Q: What does harmonic transition-state theory on r²SCAN+rVV10//rev-vdW-DF2 give for the reaction Mo(cyclo[C(CHCH3)CHCHCHCH])(EtCp)* → Mo(EtCp)* + cyclo[C(CHCH3)CHCHCHCH]* on Mo(110) (remark: the same calculation in rev-vdW-DF2 missed its lab check on barriers)?
A: The log₁₀ of the forward rate constant kf (s⁻¹) at 200 °C is 7.1, the log₁₀ of the forward rate constant kf (s⁻¹) at 300 °C is 8.2, the log₁₀ of the forward rate constant kf (s⁻¹) at 400 °C is 9.0 and the log10 of the reverse rate constant in s⁻¹ at 300 °C, per site at unit coverages is 6.1.